Simulation summary

crystal	space group	system	functional	remark	formation energy [eV]
MgZn7O8	Amm2	neutral Zn vacancy (site 2 of 4), 32-atom cell, from the pure elements	PBEsol	-	5.54
AlMgB4	#71	neutral Al vacancy (V_Al), 24-atom cell, from the pure elements	r2SCAN	-	2.02
CdPtF6	R-3	neutral F vacancy, 32-atom cell, from the pure elements	r2SCAN	-	3.53
Nb3TiC2N2	#187	neutral N vacancy (V_N), 32-atom cell, from the pure elements	r2SCAN	-	2.46
rutile (titanium dioxide)	-	neutral F interstitial (F_i), 24-atom cell, Ti-rich	PBEsol	-	1.04
Sn3TiS4Te4	#160	neutral S vacancy (V_S) (next to 2 Sn and 1 Ti), 24-atom cell, from the pure elements	PBEsol	-	1.26
rutile-type ZrO2	P42/mnm	neutral O vacancy, 24-atom cell, O-rich	SevenNet-l3i5 (machine-learned potential)	-	6.42
alpha-germanium nitride	-	neutral Cu interstitial (Cu_i), 28-atom cell, N-rich	PBE+D3	-	2.73
Mo4S3Se4Te	#6	neutral Mo vacancy (V_Mo) (next to 3 S, 1 Se and 2 Te), 24-atom cell, from the pure elements	PBE+D3(BJ)	-	4.57
Ni3Zr3Sb4	#220	neutral Ni vacancy (V_Ni), 40-atom cell, from the pure elements	MACE-MPA-0 (machine-learned potential)	-	1.14
MoWTaP3	#38	neutral W antisite on the Ta site (W_Ta), 30-atom cell, from the pure elements	LDA	doubtful: it includes the strain energy of another functional's geometry	1.10
Sn2TiSSe5	#156	neutral S vacancy (V_S), 36-atom cell, from the pure elements	r²SCAN+rVV10	doubtful: it includes the strain energy of another functional's geometry	1.88
Ti3Zr2N5	#12	neutral Ti antisite on the Zr site (Ti_Zr), 30-atom cell, from the pure elements	PBEsol	-	0.02
MoSe2	-	neutral Se-on-Mo antisite in a sheet, 36-atom cell, Se-rich	LDA	doubtful: it includes the strain energy of another functional's geometry	3.42
SiO2	Fddd	neutral Si vacancy, 36-atom cell, Si-rich	PBE	doubtful: it includes the strain energy of another functional's geometry	15.35
AlGaMgO4	R3m	neutral O vacancy (next to 3 Ga), 28-atom cell, from the pure elements	RPBE+D3	doubtful: it includes the strain energy of another functional's geometry	2.14